Simulation summary

DFT-PBEsol gives Hf4Ga2CN (space group P-3m1) a phonon-limited resistivity at 300 K of 27 μΩ cm. OFR2 gives Lu2PdAl6 (space group P-3m1) a volume of 18 Å³ per atom.